Computed values

compound & system & theory & remark & result \\
\hline
elementary step IrF₆* → IrF₅* + F* on F-covered Ir(111) with 5.8 preadsorbed F atoms per nm² & 1.03 nm² cell & harmonic transition-state theory on rev-vdW-DF2 & this method missed its lab check on clean surfaces' barriers; may be too fast, as any rise to the separated fragments isn't counted & log10 of the forward rate constant in s⁻¹ (200 °C) 9.8; log10 of the forward rate constant in s⁻¹ (300 °C) 10.3; log10 of the forward rate constant in s⁻¹ (400 °C) 10.7; log10 of the reaction probability per collision from the gas (300 °C, if the layer doesn't block it) 0.0 \\
amorphous SiO2 with 4.1 OH per nm² & (cyclopentadienyl)tris(dimethylamido)hafnium adsorbed on a full inhibitor layer of 1,3-dimethylimidazol-2-ylidene (bound by IMe + H* → C5H9N2*; 0.7 per nm²), 1.45 nm² cell & HSE06-D3(BJ)//r2SCAN+rVV10 & not checked against measurements; one patch of a glass that a learned potential made; the slab has a lower form & molecular adsorption energy (negative if bound) -0.67 eV \\